First-principles data

DFT (PBEsol) gives hexagonal TiAuAl (#194) a D(E) averaged from about 0.2 eV below to about 0.2 eV above EF of 0.907 states/eV per atom.